DFT results

W2S3Se [P2/m]; PBE+D3(BJ); lattice constant a: 5.508 Å; lattice constant b: 3.184 Å; lattice constant c: 12.32 Å; density: 8.345 g/cm³; mean distance to the nearest neighbour: 2.426 Å; β of the conventional cell: 90.49 °
ScAlN2 [Cm], under +1.5% of biaxial strain in the (10-10) plane ({211} on the underlying cubic axes); PBEsol; lattice constant a: 5.564 Å; lattice constant b: 3.298 Å; lattice constant c: 5.750 Å
Sr2FeO4, (001) film, about 12 Å thick (on the ordered crystal's own axes); PBE; lattice constant a: 3.868 Å; mean distance to the nearest neighbour: 2.109 Å; height between the outermost atoms: 10.10 Å
WMoS$_4$ [P-6m2, no. 187], Sb-for-Mo substitution (Sb$_{Mo}$), doped at 1 in 4, biaxially strained by -1% in the (0001) plane; PBE+D3(BJ); lattice constant a: 3.119 Å; lattice constant c: 12.14 Å; mean distance from the doped site to its 6 nearest neighbours: 2.507 Å; change in volume per atom: -0.022 %
HgCdTe$_2$ [P3m1, no. 156], Al-for-Hg substitution (Al$_{Hg}$), 1 in every 9 substituted; LDA; lattice constant a: 4.564 Å; lattice constant c: 7.388 Å; mean distance from the doped site to its 4 nearest neighbours: 2.643 Å; change in volume per atom: -0.295 %
L12 FeNi$_3$ [Pm-3m, no. 221], Zn-for-Fe substitution (Zn$_{Fe}$), 25% Zn doping; PBE; lattice constant a: 3.551 Å; mean distance from the doped site to its 12 nearest neighbours: 2.531 Å; change in volume per atom: 0.499 %
Al$_9$CuAg$_2$ [P4/mmm, no. 123]; r2SCAN; lattice constant a: 3.985 Å; lattice constant c: 11.97 Å
ScBC [P6$_3$/mmc, no. 194]; r2SCAN; lattice constant a: 2.913 Å; lattice constant c: 7.339 Å
Nb$_3$ZrC$_4$ [R-3m, no. 166]; PBE; lattice constant a: 3.205 Å; lattice constant c: 31.45 Å; density: 7.444 g/cm³; mean distance to the nearest neighbour: 2.259 Å; shortest distance between two atoms: 2.249 Å
calcite-type cobaltous carbonate, B-for-C substitution (B$_{C}$), 12.5% B doping; r2SCAN (remark: not the ground state); lattice constant a: 4.647 Å; lattice constant c: 14.72 Å; mean distance from the doped site to its 3 nearest neighbours: 1.377 Å; change in volume per atom: -0.751 %
NiPdGe [Pmn2$_1$, no. 31]; PBEsol; lattice constant a: 3.894 Å; lattice constant b: 5.473 Å; lattice constant c: 7.450 Å; density: 9.947 g/cm³; mean distance to the nearest neighbour: 2.437 Å; shortest distance between two atoms: 2.417 Å [observed: NiPdGe (PbFCl type, P4/nmm): density = 9.74 g/cm³ (X-ray density, X-ray diffraction)]
lanthanum aluminum oxide [Imma, no. 74], Zn-for-Al substitution (Zn$_{Al}$), 1 in every 8 substituted; PBEsol; lattice constant a: 5.360 Å; lattice constant b: 7.574 Å; lattice constant c: 5.404 Å; mean distance from the doped site to its 6 nearest neighbours: 2.001 Å; change in volume per atom: 1.612 %
FeCrO$_3$ [R32, no. 155]; PBEsol; lattice constant a: 4.942 Å; lattice constant c: 13.49 Å
ZnMgO$_2$ [Pmmn, no. 59]; r2SCAN; lattice constant a: 2.999 Å; lattice constant b: 4.234 Å; lattice constant c: 11.99 Å
Nb$_2$CN [Imm2, no. 44], B-for-C substitution (B$_{C}$), 12.5% B doping; r2SCAN; lattice constant a: 3.011 Å; lattice constant b: 5.730 Å; lattice constant c: 5.219 Å; mean distance from the doped site to its 6 nearest neighbours: 2.274 Å; change in volume per atom: 0.711 %
Ga$_2$InPSb$_2$ [P3m1, no. 156], Te-for-Sb substitution (Te$_{Sb}$) (next to 3 Ga and 1 In), 1 in every 8 substituted; PBE; lattice constant a: 4.376 Å; lattice constant c: 10.64 Å; mean distance from the doped site to its 4 nearest neighbours: 2.842 Å; change in volume per atom: 1.604 %
SnHfS$_2$Se$_2$ [Cm, no. 8]; PBE+D3(BJ); lattice constant a: 13.54 Å; lattice constant b: 3.677 Å; lattice constant c: 6.529 Å; density: 6.012 g/cm³; mean distance to the nearest neighbour: 2.582 Å; β of the conventional cell: 118.0 °
SrScB4C4 [P4/m], W substituting for Sc, 1 in 4; PBEsol; lattice constant a: 5.335 Å; lattice constant c: 3.496 Å; mean distance from the doped site to its 16 nearest neighbours: 2.624 Å; change in volume per atom: -2.210 %
Cd$_4$Se$_3$S [P-43m, no. 215]; PBEsol; lattice constant a: 6.025 Å
Al$_2$InSb$_3$ [P3m1, no. 156]; PBE; lattice constant a: 4.499 Å; lattice constant c: 11.02 Å; density: 4.590 g/cm³; mean distance to the nearest neighbour: 2.720 Å; shortest distance between two atoms: 2.686 Å
GaB3As3Sb [Pmm2], Zn replacing B (site 2 of 3), 1 in every 12 substituted; PBEsol; lattice constant a: 3.641 Å; lattice constant b: 3.567 Å; lattice constant c: 10.56 Å; mean distance from the doped site to its 4 nearest neighbours: 2.430 Å; change in volume per atom: 2.348 %
BeGeAs$_2$ [R3m, no. 160]; LDA; lattice constant a: 3.792 Å; lattice constant c: 18.48 Å; density: 5.011 g/cm³; mean distance to the nearest neighbour: 2.276 Å; shortest distance between two atoms: 2.229 Å
B3 zinc monoxide; PBEsol; lattice constant a: 4.559 Å; density: 5.704 g/cm³; mean distance to the nearest neighbour: 1.974 Å; mean distance from Zn to its 4 nearest neighbours: 1.974 Å [observed: a = 4.47 Å (zinc-blende); ZnO (hexagonal (6mm), P63mc): density = 5.68 g/cm³ (single crystal)]
Zn$_2$BVAs$_4$ [I-4, no. 82]; PBEsol; lattice constant a: 5.348 Å; lattice constant c: 10.87 Å; density: 5.259 g/cm³; mean distance to the nearest neighbour: 2.206 Å; shortest distance between two atoms: 2.074 Å
Ti3Nb2CN4 [Cm], W substituting for Nb (next to 2 C and 4 N), 1 in 6; r2SCAN; lattice constant a: 10.12 Å; lattice constant b: 3.052 Å; lattice constant c: 7.517 Å; mean distance from the doped site to its 6 nearest neighbours: 2.178 Å; change in volume per atom: -0.570 %
Mo$_3$TaS$_8$ [P-6m2, no. 187], As-for-S substitution (As$_{S}$) (site 4 of 4), 1 in every 24 substituted; PBE+D3(BJ); lattice constant a: 3.196 Å; lattice constant c: 23.88 Å; mean distance from the doped site to its 3 nearest neighbours: 2.542 Å; change in volume per atom: -0.108 %
Sr2In2GaPb [P3m1]; PBE; lattice constant a: 4.831 Å; lattice constant c: 9.380 Å
AlGaN$_2$ [P3m1, no. 156], +2% biaxial strain in the (0001) plane; PBE; lattice constant a: 3.237 Å; lattice constant c: 10.17 Å
NbTaO$_5$ [Pm, no. 6]; PBEsol; lattice constant a: 3.839 Å; lattice constant b: 3.851 Å; lattice constant c: 6.775 Å
In2GaAlSb4 [R3m, No. 160]; PBEsol; lattice constant a: 4.479 Å; lattice constant c: 43.87 Å
hcp Ru [P63/mmc], Co substituting for Ru, 6.25% Co; PBE; lattice constant a: 2.708 Å; lattice constant c: 4.274 Å; mean distance from the doped site to its 12 nearest neighbours: 2.662 Å; change in volume per atom: -1.339 %
stannite copper zinc tin selenide, vanadium-for-Sn substitution, 1 in every 4 substituted; PBE; lattice constant a: 5.739 Å; lattice constant c: 11.42 Å; mean distance from the doped site to its 4 nearest neighbours: 2.404 Å; change in volume per atom: -2.097 %